Calculated properties

r2SCAN predicts that the dilute B_Si defect in LuPt₂Si [No. 62] (remark: with a chemical potential of -1.17 eV for the replaced atom) has a ΔH_sol (elemental solute reference) of 0.44 eV.
r2SCAN gives a ZrCoGa(112̄1) slab [No. 189] (top layer CoGa, then ZrGa₂) a work function of 4.34 eV.
r2SCAN+rVV10 gives the (101) surface of BiAuCl6 [P-1] (ending in Cl over Cl and 4 Cl) a γ_surf of 0.19 J/m2.
r2SCAN+rVV10 with HSE06 band edges predicts that the La_Ba defect in BaAgTeF [No. 129] (in the growth that favours it most) (remark: further charges may be stable) has a formation energy (E_F = E_g/2) of 0.68 eV.